DFT results

[ωB97M-V/SMD//B3LYP-D4] Sn(OH)3–OSn(OH)3 + H3O⁺(aq) (Sn–O acid hydrolysis, SnO2 cluster model), 3 more waters included explicitly, 1 mol dm⁻³ etchant, proceeds by hydrolysis (remark: this method missed its lab check; the metal has fewer neighbors than in many solids, so may react far more easily than its film; the metal may hold too few waters; ωB97M-V's barriers on metals are below measured ones; forms with a further bridge, which can be much lower, were left out): gas-phase electronic contribution to ΔG‡ at 25 °C = 26.5 kJ/mol, implicit-solvent correction to the activation free energy at 25 °C = 21.9 kJ/mol, ΔH_therm contribution to ΔG‡(25 °C) = -3.2 kJ/mol, entropic contribution (−TΔS‡) to the Gibbs free energy of activation at 25 °C = 5.4 kJ/mol
[TASK on r2SCAN geometries] In2O3 (Ia-3) with Si on 1.56% of the In sites (4.8×10²⁰ cm⁻³), periodic array of neutral dopants, site beside 6 O, at the undoped r2SCAN lattice, site symmetry -3, no spin-orbit coupling (remark: not checked against measurements; another form is close in energy, and other methods may prefer it): shift of the valence band maximum on doping, referenced to the host atomic cores = 0.009 eV, VBM spectral weight = 92 %, VBM weight on Si = 0.0 %, shift of the conduction band minimum on doping, referenced to the host atomic cores = -0.055 eV, band-unfolding weight of the CBM state = 99 %, CBM weight on Si = 0.5 %
[r2SCAN] amorphous indium-gallium oxide (1:5 In:Ga), O atom (bonded to 3 Ga at 1.84 to 2.03 Å) (the higher in coupling of 2 such), undefected host, quenched structure no. 3 (remark: such values missed their lab check; a learned potential made the glass): ¹⁷O quadrupole coupling constant (C_Q) = 5.35 MHz, EFG asymmetry parameter η = 0.13
[r2SCAN] amorphous indium-gallium oxide (1:2 In:Ga), Ga atom (bonded to 4 O; 3.13 Å from the defect) at an O vacancy (charge +2; the missing O was bonded to 2 In and 1 Ga; nearest metals In at 1.6 Å, Ga at 2.6 Å, In at 2.6 Å, Ga at 3.1 Å and Ga at 3.6 Å) (remark: not checked against measurements; a learned potential made the glass; includes a lasting rearrangement of the glass; without the cell's charged background, about 0.2 eV higher per unit of positive charge; with the core hole its sign may differ): initial-state Ga 1s binding energy relative to the average for gallium in the defect-free film = 0.18 eV, initial-state Ga 1s core-level shift (CLS) from the same atom's binding energy in the pristine structure = 0.24 eV
[HSE06] fluorine incorporated in place of oxygen in an amorphous oxide of In, Ga and Zn in the atomic ratio 1:4:1, O site originally coordinated by two Ga at 1.81 and 1.87 Å and one Zn at 1.94 Å (remark: a learned potential made the glass; not checked against measurements; one site in one model): Fermi level, counted upwards from the conduction band minimum, at which the ion takes two electrons and parts into a neutral O vacancy and a distant ion (charge +1) = 0.25 eV
[HSE06 ΔSCF on r2SCAN+rVV10 geometries] pristine β-Ga2O3(010), surface Ga atom (bonded to 4 O, and to N of the adsorbate; 0.2 Å below the adsorbate-free surface's top heavy atom) beside reacted SiMe2(NMe2)2 (split into C4H12NSi (on Ga and O) and C2H6N (on Ga)), adsorption density 0.73 nm⁻² (remark: its lab check passed, but had no case like this; the surface is metastable, as it has a lower form; other products may be lower): Ga 2p3/2 binding energy shift relative to the substrate peak = 0.07 eV
[PBEsol + harmonic transition-state theory on rescaled r2SCAN geometries and vibrations] additional H atom in a-W4N, ensemble average over cells, tunneling effects ignored (remark: not checked against measurements; for H in metallic glasses such barriers are mostly above the measured ones; a learned potential made the glass; may be off by several orders of magnitude): base-10 logarithm of the diffusivity in m²/s at 25 °C = -23.1, base-10 logarithm of the diffusivity in m²/s at 100 °C = -19.8, base-10 logarithm of the diffusivity in m²/s at 400 °C = -13.9
[HSE06-D3(BJ)//r2SCAN+rVV10] hydrogen-terminated silicon (110) with one Si-H bond per top-layer atom, etch step (*Si)SiCl3 → *SiCl + SiCl2(g) (SiCl2 leaving; once the site has reacted with 2 HCl), 1.25 nm² surface cell (remark: r2SCAN+rVV10 missed its lab check on barriers; a higher saddle may lie on the way; a lower path may exist; other bonds change too): activation barrier = 0.83 eV